Calculated properties

Mo at the coincidence interface of Ru(0001) with N-terminated TiN(111) (one solute atom per 1.01 nm², matched at 16:13 surface cells, rotated by 13.9°, TiN strained by 0.3% and 0.3%) was studied in RPBE (remark: the same calculation in r2SCAN missed its lab check; an idealized interface, with no sites tried inside the TiN), where its Rice-Wang change in the work of separation per solute atom (negative if embrittling) (solute on the Ru fracture surface) equals 0.58 eV. Within LAK on r2SCAN geometries, an O atom (bonded to 1 In, 1 Ga and 2 Zn; 2.68 Å from the defect) at interstitial H (charge +1; as a hydroxyl; nearest metals Zn at 2.3 Å, In at 2.5 Å, Zn at 2.6 Å, Ga at 2.6 Å and Zn at 2.8 Å) in am-InGaZnO4 (remark: such values missed their lab check; a learned potential made the glass) is found to have a quadrupole coupling C_Q of ¹⁷O of 1.20 MHz.